compound & case & method & remark & E(+1/-1) − Ev, 1L-WS₂ [eV] \\
\hline
interstitial H near the interface of amorphous HfO2 on monolayer WS2 & 0.4 Å into the monolayer WS2 from interface 1, bonded to 1 O at charge +1, bonded to 1 Hf at charge -1 & r2SCAN+rVV10 & one site in one model; one charge is only metastable; its depth differs with its charge; the same calculation in HSE06 missed its lab check & 1.86 \\